{"formula": "tetragonal V2RuB2(221) surface", "sg": "P4/mbm, No. 127", "xc": "r2SCAN meta-GGA", "surface energy [J/m^2]": 3.18}
{"formula": "orthorhombic V3B4(112) surface", "sg": "Immm, No. 71", "xc": "r2SCAN meta-GGA", "surface energy [J/m^2]": 3.05}
{"formula": "Lu2FeAl3", "sg": "R-3m", "case": "(02-21) surface", "xc": "r2SCAN meta-GGA", "surface energy [J/m^2]": 1.54}
{"formula": "T2-phase Ta5GeB2(110) surface", "xc": "r2SCAN meta-GGA", "surface energy [J/m^2]": 3.14}
{"formula": "Fe5Ir3", "sg": "Cmmm", "case": "(112) surface", "xc": "r2SCAN meta-GGA", "surface energy [J/m^2]": 2.62}
{"formula": "tetragonal MnFe5(203) surface", "sg": "P4/mmm, No. 123", "xc": "r2SCAN meta-GGA", "surface energy [J/m^2]": 2.37}
{"formula": "tetragonal dinickel boride(211) surface", "sg": "I4/mcm, No. 140", "case": "nonmagnetic calculation", "xc": "r2SCAN meta-GGA", "surface energy [J/m^2]": 2.41}
{"formula": "orthorhombic BaAg2SiS4(010) surface", "sg": "I222, No. 23", "xc": "r2SCAN meta-GGA", "surface energy [J/m^2]": 0.35}